Simulation summary

compound; space group; theory; volume per atom [Å³/atom]
GaAl3; Cmmm; MACE-MPA-0 (machine-learned potential); 16.8
CsRb3AuICl2; Pm; HSE06; 44.3